DFT results

| Formula | Space group | System | Functional | Result |
|---|---|---|---|---|
| CsRbGa₂S₄ | No. 5 | (1 0 0) surface, 7.1 Å film | DFT-PBE | mean distance to the closest neighbouring atom 2.577 Å; film thickness measured between the outermost atomic centers 4.376 Å; shortest interatomic distance d_min 2.303 Å |
| Cs₂GeCS | No. 187 | (112̄0) surface, 7.1 Å film | DFT-PBEsol | mean distance to the closest neighbouring atom 2.766 Å; film thickness measured between the outermost atomic centers 8.464 Å; shortest interatomic distance d_min 1.836 Å |
| HfVN₂ | No. 187 | (112̄0) surface, 4.5 Å film | DFT-PBE | mean distance to the closest neighbouring atom 1.944 Å; film thickness measured between the outermost atomic centers 2.993 Å; shortest interatomic distance d_min 1.861 Å |
| YCuCoP₂ | No. 119 | (1 0 0) surface, 3.9 Å film | DFT-PBE | mean distance to the closest neighbouring atom 2.306 Å; film thickness measured between the outermost atomic centers 5.227 Å; shortest interatomic distance d_min 2.141 Å |
| Cd2SSe | P3m1 | (11-20) surface, 8.4 Å film | DFT-PBEsol | mean distance to the closest neighbouring atom 2.510 Å; film thickness measured between the outermost atomic centers 6.954 Å; shortest interatomic distance d_min 2.450 Å |
| B33 ZrNi | No. 63 | (0 1 0) surface, 4.9 Å film | DFT-r2SCAN | mean distance to the closest neighbouring atom 2.604 Å; film thickness measured between the outermost atomic centers 2.642 Å; shortest interatomic distance d_min 2.552 Å |
| GaP | - | (1 1 0) surface, 7.8 Å film | DFT-PBE | mean distance to the closest neighbouring atom 2.357 Å; film thickness measured between the outermost atomic centers 6.275 Å; shortest interatomic distance d_min 2.345 Å |
| Sc₃GaN₄ | No. 139 | (1 0 0) surface, 4.5 Å film | DFT-PBE | mean distance to the closest neighbouring atom 2.118 Å; film thickness measured between the outermost atomic centers 2.569 Å; shortest interatomic distance d_min 2.074 Å |
| GaAlN₂ | No. 156 | (112̄0) surface, 4.8 Å film | DFT-PBE | mean distance to the closest neighbouring atom 1.857 Å; film thickness measured between the outermost atomic centers 3.317 Å; shortest interatomic distance d_min 1.792 Å |
| 6H-PbI₂ | - | nanosheet, 1 layer | PBE+D3(BJ) | mean distance to the closest neighbouring atom 3.245 Å; thickness between the outermost atoms 3.813 Å; lattice parameter a 4.548 Å |
| WMoO₄ | No. 8 | nanosheet, 1 layer | PBE+D3(BJ) | mean distance to the closest neighbouring atom 2.031 Å; thickness between the outermost atoms 2.464 Å; lattice parameter a 2.821 Å; unit cell dimension b 4.886 Å |
| MnAuZn2 | P4/mmm | (110) surface, 5.9 Å film | DFT-PBEsol | mean distance to the closest neighbouring atom 2.632 Å; film thickness measured between the outermost atomic centers 4.218 Å; shortest interatomic distance d_min 2.542 Å |
| PbSb2O6-type SrSb2O6 | P-31m | (10-11) surface, 3.5 Å film | DFT-PBEsol | mean distance to the closest neighbouring atom 1.999 Å; film thickness measured between the outermost atomic centers 2.618 Å; shortest interatomic distance d_min 1.875 Å |
| Co₂PdNi | No. 47 | (1 1 0) surface, 4.2 Å film | DFT-PBEsol | mean distance to the closest neighbouring atom 2.399 Å; film thickness measured between the outermost atomic centers 2.252 Å; shortest interatomic distance d_min 2.347 Å |
| rock-salt NaCl | Fm-3m | (001) surface, 8.4 Å film | DFT-PBEsol | mean distance to the closest neighbouring atom 2.773 Å; film thickness measured between the outermost atomic centers 5.678 Å; shortest interatomic distance d_min 2.748 Å |
| TiSi | No. 194 | (101̄0) surface, 8.9 Å film | DFT-PBEsol | mean distance to the closest neighbouring atom 2.496 Å; film thickness measured between the outermost atomic centers 7.126 Å; shortest interatomic distance d_min 2.471 Å |